[WC] NbHfSi2As2 (No. 99): calculated electronic band gap = 0.00 eV